| compound | space group | system | functional | remark | result |
|---|---|---|---|---|---|
| 3R-MoS2 | - | Re_Mo defect | r2SCAN+rVV10 with HSE06 band edges | spin-orbit coupling matters here, and is left out; less sure for a partly filled d or f shell | (+1/0) CTL above the VBM 1.20 eV; (+1/0) CTL below the CBM 0.23 eV |
| Al7GaN8 | Cm, monoclinic | P_N defect, ordered alloy, substitution at a 2a site surrounded by 3 aluminum and 1 gallium atoms, on average 1.91 Å away | DD-RSH-CAM | - | (+1/0) CTL above the VBM 1.38 eV; (+1/0) CTL below the CBM 4.60 eV |
| Co_Mo in free-standing monolayer 2H-MoSe2 | - | - | DFT-HSE06 | such values missed their lab check | (0/-1) CTL above the VBM 1.17 eV; (0/-1) CTL below the CBM 0.81 eV; vacuum-aligned ε(0/-1) -4.55 eV |
| h-BN | P63/mmc | K on B's site | DFT-HSE06 | the host's gap may be too narrow | (-1/-2) CTL above the VBM 3.39 eV; (-1/-2) CTL below the CBM 2.13 eV |